{"compound": "tetragonal Y-Cu-Zn compound YCu4Zn2", "space_group": "I4/mmm, no. 139", "method": "PET-MAD-S 1.6 (machine-learned potential)", "Voigt–Reuss–Hill shear modulus [GPa]": 40.52, "E_VRH [GPa]": 107.1, "C11 [GPa]": 160.0, "C12 [GPa]": 92.68, "C13 [GPa]": 53.50, "C33 [GPa]": 183.3}
{"compound": "In6NP3As2", "space_group": "Cm", "method": "PET-MAD-S 1.6 (machine-learned potential)", "Voigt–Reuss–Hill shear modulus [GPa]": 30.13, "E_VRH [GPa]": 78.71, "ν_H": 0.306, "Vickers hardness (empirical model) [GPa]": 4.550, "polycrystalline longitudinal elastic wave velocity v_l [km s⁻¹]": 4.504, "shear sound speed (polycrystalline) [km s⁻¹]": 2.380}